Simulation summary

SOGGA run on CuAgSn8 [No. 21] finished: formation energy per atom = -0.1 eV per atom
DFT (LDA) run on Cs2PbCl6 [No. 164] (remark: doubtful: it includes the strain energy of another functional's geometry) finished: formation energy per atom = -1.6 eV per atom